A neutral gallium-on-aluminum antisite defect (Ga$_{\mathrm{Al}}$) (site 3 of 3) in Al$_3$GaIn$_3$N$_7$ in Cm, no. 8 (42-atom supercell, elemental reference states) was studied in r2SCAN+rVV10 (remark: doubtful: it includes the strain energy of another functional's geometry), where its E$_f$ equals 1.86 eV.
Within r²SCAN, a neutral La-on-Ga antisite (9-fold site) in LaPt6Ga4 in P-6m2 (33-atom cell) is found to have a DOS within ~0.4 eV of E$_F$ of 0.355 states/eV per atom.
Within HSE, BiKSTe(11-20) surface in R3m, no. 160 (film 8.6 angstroms in thickness) is found to have a theoretical lowest direct band-gap energy E$_{dir}$ of 2.401 eV.
RbFr$_4$Br$_5$(100) surface in Immm, no. 71 (film 10.2 angstroms in thickness) was studied in HSEsol (remark: doubtful: it includes the strain energy of another functional's geometry), where its specific surface energy equals 0.17 J m-2.
AlGaBN$_3$ in Cmc2$_1$, no. 36 was studied in MGGAC, where its theoretical maximum gap around the Fermi energy equals 4.506 eV and its theoretical gap between the highest occupied and lowest unoccupied levels equals 4.506 eV.
Aluminum-site lead (Pb$_{\mathrm{Al}}$) in Al$_2$YLa in P4/mmm, no. 123 (sublattice concentration 1/16) was studied in GGA-PBEsol, where its DOS within ~0.4 eV of E$_F$ equals 0.521 states/eV per atom.
The neutral carbon vacancy (V$_{\mathrm{C}}$) in SnSi$_3$CGe$_3$ in Pmm2, no. 25 (supercell of 32 atoms) was studied in HSE, where its DOS within ~0.4 eV of E$_F$ equals 0.167 states/eV per atom.
Ni$_3$Ir in P4/mmm, no. 123 was studied in GGA-PBEsol, where its elastic stiffness c12 equals 166.9 GPa, its elastic stiffness c13 equals 213.9 GPa, its elastic stiffness c33 equals 292.8 GPa, its elastic stiffness c44 equals 176.5 GPa, its maximum local spin moment equals 0.514 Bohr magnetons and its Voigt-Reuss-Hill Poisson ratio ν$_{VRH}$ equals 0.300.
NbZnF$_6$ in R-3, no. 148 was studied in GGA-PBEsol, where its theoretical bandgap energy equals 0.00 eV.
A 2D sheet of VSb$_3$Se$_8$ in R-3m, no. 166 (2L) was studied in rVV10, where its WF equals 5.71 eV.
Within mBEEF, a neutral Cu vacancy in MgCuIn4 in I4/mcm (24-atom cell, from the pure elements) (remark: doubtful: it includes the strain energy of another functional's geometry) is found to have an E$_f$ of 0.57 eV.
InIr$_8$(110) surface in I4/mmm, no. 139 (film 11.6 angstroms in thickness) was studied in DFT-LDA (remark: doubtful: it includes the strain energy of another functional's geometry), where its specific surface energy equals 3.79 J m-2.
Cu$_3$NiCo$_4$ in R-3m, no. 166 was studied in PBEsol+DMFT, where its max. long-lived d moment (PM state) equals 0.926 Bohr magnetons and its largest equal-time local magnetic moment of any d shell equals 1.626 Bohr magnetons.
Within HSE, MnInF$_3$(100) surface in C2/m, no. 12 (film 10.8 angstroms in thickness) (remark: not the ground state) is found to have a magnetic moment per atom of 1.00 μB/atom.
Al$_3$AgNi$_2$(110) surface in P4/mmm, no. 123 (film 10.2 angstroms in thickness) was studied in rev-vdW-DF2, where its WF equals 4.82 eV.
Within DFT-LDA, aluminum-site lead (Pb$_{\mathrm{Al}}$) in AlZn$_2$NO$_2$ in Cmc2$_1$, no. 36 (sublattice concentration 1/6) (remark: doubtful) is found to have a net μ$_{spin}$ per cell of 0.203 Bohr magnetons and a maximum local spin moment of 0.042 Bohr magnetons.